Computed values

ScTaN2 in P63/mmc was studied in r2SCAN meta-GGA, where its calculated density equals 9.83 g/cm^3, its E_coh per atom equals 7.26 eV per atom and its Fermi-level density of states equals 0.007 per eV per atom.
orthorhombic CsZnCoF6 in Imma was studied in r2SCAN+U, where its calculated density equals 4.45 g/cm^3.